Computed values

In the lab, unstrained MnN (θ, tetragonally distorted rocksalt, I4/mmm) shows an ordered moment of 3.3 μB (for Mn, 298 K, neutron powder diffraction). At the EV93 level, theta-manganese mononitride (uniaxially strained by +3% along [110]) shows a N(E) within ~0.4 eV of E$_F$ of 0.356 states/eV per atom and a largest local spin magnetic moment μ$_{spin}$ of 3.402 μ_B.

At the DFT-r2SCAN level, tetragonal LaLu$_2$Cu (space group No. 99) shows a N(E) within ~0.4 eV of E$_F$ of 1.233 states/eV per atom.

At the vdW-DF2 level, ZrVW (space group P4/nmm) shows a calculated E$_{gap}$ of 0.0 eV.

At the DFT-PBEsol level, K2SCl4Br2 (space group I4/m) shows a total (electronic + ionic) dielectric constant of 10.